Simulation summary

Q: What does r²SCAN give for the (001) surface of SrAuP [P213] (9.8 Å film)?
A: The ionization potential (IP) is 3.77 eV.

Task: estimate the HSE06 result for a neutral Pb monovacancy (site 1 of 3) in monoclinic PbSiO3 [P2/c] (relative to the pure elements, supercell of 60 atoms) (remark: doubtful: it includes the strain energy of another functional's geometry).
Answer: E_form 4.88 eV

Q: What does LDA+U give for substitutional Y on the Ba site in tetragonal BaPtGaSn2 [I4mm] (site fraction 1/5)?
A: The density of states within about 0.4 eV of the Fermi energy is 0.321 states/eV per atom.

Task: estimate the PET-OMat-S (machine-learned potential) result for the (0001) face of rhombohedral TiMo4 [R-3m] (13.6 Å thick layer).
Answer: E_surf 2.81 J/m2

Task: estimate the HSE06 result for tetragonal ordered Na0.5Li0.5S [I-4m2] (remark: doubtful).
Answer: mh* (harmonic average over directions) 0.916 m0

Q: What does PBEsol give for the (001) surface of Au2Cu [I4/mmm] (5.5 Å film)?
A: The density of states within about 0.2 eV of the Fermi energy is 0.290 states/eV per atom.

Q: What does N12 give for monoclinic LiSbS [P2_1/m]?
A: The ΔHf is -0.66 eV/atom.

Q: What does r2SCAN+D3(BJ) give for a neutral Bi monovacancy in monoclinic Sr2Bi2O5 [P2_1/c] (36-atom simulation cell)?
A: The net spin magnetic moment per cell is 1 μ_B and the largest local magnetic moment (spin contribution) is 0.873 μ_B.

Task: estimate the SOGGA result for the (10-10) surface of Cs2ThI6 [P-3m1] (21.7 Å film).
Answer: computed band gap 3.20 eV

Task: estimate the LAK result for orthorhombic ordered Ge0.375Sn0.625 [Fmm2] (remark: doubtful: it includes the strain energy of another functional's geometry).
Answer: ΔHf 0.08 eV/atom

Task: estimate the SOGGA result for neutral antisite Ag on the Pt sublattice (site 3 of 3) in tetragonal Pt5AgZn4 [P4/mmm] (relative to the pure elements, supercell of 40 atoms) (remark: doubtful: it includes the strain energy of another functional's geometry).
Answer: E_form 0.16 eV

Task: estimate the r2SCAN+D3(BJ)-ATM result for the (010) face of monoclinic ordered Cs0.5Rb0.5InO [Cm] (7.1 Å thick layer) (remark: doubtful: the cells may differ in a second way, such as a distortion that only some of them made, so their differences needn't come from the stated change).
Answer: computed lowest direct bandgap 1.358 eV